First-principles data

Within WC, rutile-type SiO2 is found to have a formation energy of -2.85 eV/atom. When SiO2 (P42/mnm) is measured, the formation enthalpy is -874.4 kJ/mol (stishovite, 298 K).